- HoSbO4 [P-1], (10-2) facet: r2SCAN γ_surf 1.44 J m-2